| crystal | symmetry | theory | elastic constant C33 [GPa] | elastic constant C44 [GPa] | highest zone-centre vibration of the computed cell [cm⁻¹] | Poisson's ratio (Hill average) | longitudinal speed of sound in a polycrystal [km/s] | transverse speed of sound in a polycrystal [km/s] |
|---|---|---|---|---|---|---|---|---|
| tetragonal LuCa2GeN | P4/mmm | DFT (PBEsol) | 196.8 | 70.75 | 423.7 | 0.171 | 5.416 | 3.414 |